DFT results

When the S_O-V_O associate in β-Ga2O3 (O sites: CN = 3 to Ga, d_avg = 1.91 Å, and CN = 4 to Ga, d_avg = 2.01 Å, M = 0 μB (q = +2), 1 μB (q = +1), metastable at q = +1) is calculated with hybrid DFT (HSE06) (remark: one charge is never the lowest (negative U)), the transition level above valence band (+2/+1) is 4.06 eV and the transition level below conduction band (+2/+1) is 0.15 eV.

We ran DD-r2SCAN on the Ga_Mg-Ti_Mg associate in MgO (most stable geometry for each charge state) (remark: the pair may not be bound; not checked against measurements) and found that its transition level above valence band (+2/+1) is 5.53 eV, its pressure coefficient of the transition level's height above the valence band (+2/+1) is 2 meV/GPa and its pressure coefficient of the transition level's depth below the conduction band (+2/+1) is 62 meV/GPa.

When the Pt_Ge defect in argutite (GeO2) (most stable geometry for each charge state) is calculated with DFT (r2SCAN) (remark: not checked against measurements), the transition level above valence band (+1/0) is 0.04 eV, the pressure coefficient of the transition level's height above the valence band (+1/0) is 1 meV/GPa and the pressure coefficient of the transition level's depth below the conduction band (+1/0) is 50 meV/GPa.

When the Ag_i defect in tellurantimony (Sb2Te3) is calculated with HSE06 + a hydrogenic model with r2SCAN's band mass (remark: an unsure finite-size correction; a lower state may be missing; spin-orbit coupling matters here, and is left out; less sure for a partly filled d or f shell; this method missed its lab check), the transition level above valence band (+1/0) is 0.47 eV and the transition level below conduction band (+1/0) is 0.00 eV.

We ran r2SCAN with HSE06 band edges on Pd on La's site in rhombohedral LaAlO3 [R-3c] (remark: less sure for a partly filled d or f shell; r2SCAN misplaces the host's 4f levels; the host's gap may be too narrow) and found that its transition level above valence band (+1/0) is 1.02 eV, its transition level below conduction band (+1/0) is 4.30 eV, its transition level above valence band (0/-1) is 1.89 eV, its transition level below conduction band (0/-1) is 3.43 eV, its transition level above valence band (-1/-2) is 2.57 eV and its transition level below conduction band (-1/-2) is 2.75 eV.

We ran DFT (r2SCAN) on the Ag_Sn defect in rutile SnO2 (spin-polarized, total moment 0 μB at charge state +1 and 1 μB at charge state 0) (remark: this method missed its lab check) and found that its transition level above valence band (+1/0) is 0.30 eV and its transition level below conduction band (+1/0) is 1.48 eV.

When As_Ga defect in a free-standing GaSe monolayer is calculated with rev-vdW-DF2 (remark: such values missed their lab check), the transition level above valence band (0/-1) is 1.86 eV, the transition level below conduction band (0/-1) is 0.00 eV and the transition level relative to the vacuum level (0/-1) is -4.15 eV.

We ran dielectric-dependent range-separated hybrid r2SCAN on the Si adatom defect in free-standing monolayer InSe (remark: the same atoms are lower as another defect; such values missed their lab check) and found that its transition level above valence band (+1/0) is 1.74 eV, its transition level below conduction band (+1/0) is 1.44 eV, its transition level relative to the vacuum level (+1/0) is -5.21 eV, its transition level above valence band (0/-1) is 2.47 eV, its transition level below conduction band (0/-1) is 0.70 eV and its transition level relative to the vacuum level (0/-1) is -4.47 eV.